Computed values

Formula & Space group & System & Method & Remark & Q$_{eff}$(V_Nb, ⟂ c, 300 °C) = E$_f$ + E$_m$ [eV] & E$_a$ = E$_f$ + E$_m$ for diffusion in the ab plane mediated by Nb antisite-vacancy pairs at 300 °C, effective value [eV] & E$_a$ = E$_f$ + E$_m$ for diffusion in the ab plane mediated by Si antisite-vacancy pairs at 300 °C, effective value [eV] & Effective activation energy for divacancy-mediated diffusion in the basal plane at 300 °C (formation + migration) [eV] & Basal-plane apparent activation energy for diffusion by the Nb interstitial mechanism at 300 °C, formation plus migration [eV] \\
\hline
hexagonal NbSi$_2$ & #180 & 0.2 atomic percent excess niobium & PBEsol + dilute-defect thermodynamics & the same calculation in r2SCAN missed its lab check on diffusion in compounds; a lower path may exist & 9.51 & 2.20 & 15.43 & 8.28 & 4.76 \\